Calculated properties

formula, space group, case, theory, remark, result
Cs5GeO3(NH)(NH2), P1, "gap: HSE06, wavelength: 589, thickness: 500", r²SCAN with independent particles and HSE06's gap, -, polarization anisotropy of the absorption onset 0.64 eV; abs. coeff. (589 nm) 0.00 per μm; maximum theoretical power conversion efficiency (PCE) of a solar absorber layer 500 nm thick 0.3 %; electronic contribution to the relative permittivity at the independent-particle level 3.16; Abbe number V_d 27.4
YZrFe3Al, P63mc, -, DFT-r2SCAN, -, shear modulus μ 69 GPa; elastic modulus (E) 169 GPa
Sn₃Rh₃Fe₂Ti₂Zr, "P3m1, no. 156", -, DFT-r2SCAN, -, maximum local magnetic moment 2.17 μB; volume magnetization μ_0M 0.00 T; absolute spin polarisation at the Fermi level 0.00 %; ferromagnetic stabilization energy relative to the lowest competing magnetic order -16 meV per magnetic atom
Bi₄AgPdLa₂, "Pccm, no. 49", -, r²SCAN+rVV10, -, formation enthalpy -0.7 eV/atom
GaFe, "Pm3̄m, no. 221", "double counting: fixed, bands: r2scan, kelvin: 600", "r²SCAN+DMFT at 600 K with a fixed double counting, paramagnetic", -, DMFT gap in the paramagnetic phase 0.0 eV; largest long-lived local moment along one axis in paramagnetic DMFT 0.63 μB; largest DMFT instantaneous on-site magnetic moment (z component) 1.80 μB
cobalt(II) sulfide (CoS), "F4̄3m, no. 216", -, r²SCAN+rVV10, -, maximum local magnetic moment 2.11 μB; volume magnetization μ_0M 0.00 T; ferromagnetic stabilization energy relative to the lowest competing magnetic order -203.7 meV per magnetic atom
V₃SeF₇, "C2/c, no. 15", -, r²SCAN+U, -, maximum local magnetic moment 1.52 μB; volume magnetization μ_0M 0.00 T; ferromagnetic stabilization energy relative to the lowest competing magnetic order -6 meV per magnetic atom
GeWO5, P4/n, -, r²SCAN+rVV10, -, formation enthalpy -2.1 eV/atom
PtPbSe, "P2₁3, no. 198", -, r²SCAN+rVV10, -, formation enthalpy -0.5 eV/atom
Ba₂MgN₆H₁₂, "R3̄, no. 148", -, diffusion Monte Carlo on cohesion (with LDA's fixed nodes), -, DMC cohesive energy 3.55 eV/atom
PtCu2P2, P-1, -, r²SCAN+rVV10, -, mean atomic volume 14 Å³/atom
Mn₃Li₈Ge₄O₁₅, "P1, no. 1", -, r²SCAN+U, -, mean atomic volume 11 Å³/atom
SnPb₃Cs₆Te, "P6₃mc, no. 186", start: r²SCAN, G0W0 from r²SCAN, -, "lowest direct r2SCAN+G0W0 bandgap 1.74 eV; E_g,dir − E_g (G0W0 on r2SCAN) 0.00 eV"
Au₂CaSrAs₂, "P6̄2m, no. 189", -, r²SCAN+rVV10, -, bulk elastic modulus 71 GPa
Er2O2(SeO4), I41/acd, -, r²SCAN+rVV10, 4f levels left out, theoretical band gap 3.4 eV
strontium mononitride (SrN), "C2/m, no. 12", -, DFT-HSE06, -, theoretical band gap 1.0 eV